{"compound": "reaction RuCp2(g) + 25/2 O2(g) → Ru(s) + 10 CO2(g) + 5 H2O(g)", "method": "rev-vdW-DF2", "remark": "this method missed its lab check, putting depositions too far uphill", "electronic contribution to the reaction energy [eV]": -52.77, "ΔG at 200 °C with each gas at 1 bar [eV]": -53.22, "ΔG at 300 °C with each gas at 1 bar [eV]": -53.39, "ΔG at 400 °C with each gas at 1 bar [eV]": -53.58}